Benchmark for HIO3 (P212121)

Density
- calculated, HSE06+D3: 4.64 g/cm³
- calculated, r²SCAN+D4: 4.79 g/cm³
- calculated, r²SCAN+rVV10: 4.89 g/cm³
- calculated, r²SCAN: 4.63 g/cm³
- expt.: 4.63 g/cm³ (α)
- expt.: 4.629 g/cm³ (273 K)
- expt.: 4.6 g/cm³ (α, single crystal)

Static dielectric constant
- calculated, r²SCAN and r²SCAN+rVV10: 9.47
- expt.: 7.5 (at 1 kHz)

Formation energy
- calculated, r²SCAN+rVV10: -0.532 eV/atom
- calculated, r²SCAN+D4: -0.512 eV/atom
- calculated, HSE06+D3: -0.441 eV/atom
- calculated, r²SCAN: -0.471 eV/atom
- expt.: -230.1 kJ/mol, or -0.477 eV/atom (formation enthalpy, single crystal, 298 K)